Simulation summary

Q: What does DFT-r2SCAN give for triclinic Pt₂AgAu₄ (space group P1)?
A: The volume is 16.7 Å³ per atom.

Q: What does DFT-r2SCAN give for CaYMg14 (space group P4/mmm)?
A: The volume is 24.1 Å³ per atom.

Task: estimate the r2SCAN+rVV10 result for LiAgGaBr5 (space group C2/c).
Answer: volume 28.1 Å³ per atom

Task: estimate the r2SCAN+rVV10 result for tetragonal BaAc₂MnS₅ (space group I4/mcm).
Answer: volume 25.9 Å³ per atom